Simulation summary

PBE+U predicts that monoclinic VNi3Ag2O8 in Cc has a magnetic moment of 0.0 μ_B/atom.
PET-OMAD-S (machine-learned potential) gives 2H-GaSb (under an applied pressure of 2 GPa) a mean atomic volume of 27 Å3/atom.
PBE gives InAl2Sb3 in Cm (Cm order with 44% unlike pairs) a heat of formation of -0.1 eV atom⁻¹.
vdW-DF-cx gives Ga4PAs2Sb in R3m a heat of formation of -0.2 eV atom⁻¹.